Computed values

trigonal AlAuNiHf in P-3m1 was studied in r²SCAN, where its unit-cell edge length a equals 4.241 Å and its lattice parameter c equals 8.338 Å. A Pt dopant on a Pd site in tetragonal PdSr2 in I4/mmm (1 in 9) was studied in r²SCAN, where its unit-cell edge length a equals 3.788 Å, its lattice parameter c equals 14.44 Å, its mean dopant–neighbour distance over the 8 closest atoms equals 3.187 Å and its atomic volume change ΔΩ/Ω_0 equals -0.347 %. Within r²SCAN, a Te dopant on a S site (site 1 of 2) in monoclinic In2Ag2S3Se in C2 (1 in 12) is found to have a unit-cell edge length a of 13.02 Å, a cell parameter along the b axis of 5.937 Å, a lattice parameter c of 6.054 Å, a mean dopant–neighbour distance over the 4 closest atoms of 2.775 Å and an atomic volume change ΔΩ/Ω_0 of 2.034 %. Within r²SCAN+D3(BJ), a P dopant on an O site in tetragonal MoOCl4 in I4 (1 in 4) is found to have a unit-cell edge length a of 8.004 Å, a lattice parameter c of 4.588 Å, a ⟨d_NN⟩ at the dopant site of 2.142 Å and an atomic volume change ΔΩ/Ω_0 of 4.958 %. A Mo dopant on a Nb site in rhombohedral NbCrCN in R3m (1 in 7) was studied in r²SCAN (remark: doubtful), where its unit-cell edge length a equals 3.081 Å, its lattice parameter c equals 14.61 Å, its mean dopant–neighbour distance over the 6 closest atoms equals 2.184 Å and its atomic volume change ΔΩ/Ω_0 equals -0.624 %. A Cl dopant on a S site (next to 3 Hf) in trigonal Sn2HfS2Se4 in P3m1 (1 in 8) was studied in r²SCAN+D3(BJ), where its unit-cell edge length a equals 3.751 Å, its lattice parameter c equals 18.41 Å, its mean dopant–neighbour distance over the 3 closest atoms equals 2.688 Å and its atomic volume change ΔΩ/Ω_0 equals -0.220 %. Within r²SCAN, a Mg dopant on a Mn site in cubic FeMnAs in F-43m (1 in 8) (remark: doubtful) is found to have a unit-cell edge length a of 5.663 Å, a mean dopant–neighbour distance over the 4 closest atoms of 2.555 Å and an atomic volume change ΔΩ/Ω_0 of 4.132 %. An Ag dopant on an In site in orthorhombic In2AuPt2La3Mg in Amm2 (1 in 8) was studied in r²SCAN, where its unit-cell edge length a equals 4.154 Å, its cell parameter along the b axis equals 13.52 Å, its lattice parameter c equals 7.759 Å, its mean dopant–neighbour distance over the 12 closest atoms equals 3.258 Å and its atomic volume change ΔΩ/Ω_0 equals -0.411 %. Within r²SCAN+rVV10, a S dopant on a Te site (site 2 of 4) in trigonal GeBi4Te7 in P-3m1 (1 in 21) is found to have a unit-cell edge length a of 4.344 Å, a lattice parameter c of 24.21 Å, a mean dopant–neighbour distance over the 3 closest atoms of 2.761 Å and an atomic volume change ΔΩ/Ω_0 of -0.963 %. Within r²SCAN+rVV10, monoclinic Re2Mo2S5Te3 in Pm is found to have a unit-cell edge length a of 5.707 Å, a cell parameter along the b axis of 3.250 Å and a lattice parameter c of 13.33 Å. β-PbO2 in P42/mnm was studied in r²SCAN, where its unit-cell edge length a equals 4.986 Å and its lattice parameter c equals 3.403 Å. In the lab, it shows a = 4.941, c = 3.374 Å (plattnerite). A Sc dopant on a La site in cubic La2SrO4 in Fd-3m (1 in 8) was studied in r²SCAN, where its unit-cell edge length a equals 10.19 Å, its mean dopant–neighbour distance over the 6 closest atoms equals 2.198 Å and its atomic volume change ΔΩ/Ω_0 equals -3.925 %.